Computed values

Calculations on Al substituting for La in hexagonal lanthanum sesquioxide (P$\bar{3}$m1, no. 164) (charge +1, spin 1/2, about Cs symmetry, nucleus: La with 7 O at 2.35 to 2.77 Å, 4.98 Å from the atom with the most spin, mean of 2 alike) with PBEsol on HSE06 geometries (remark: the isotropic part lacks core polarization) yield an isotropic ¹³⁹La hyperfine coupling a of -0.92 MHz and an axial ¹³⁹La hyperfine coupling b (A∥ = a + 2b) of 2.50 MHz.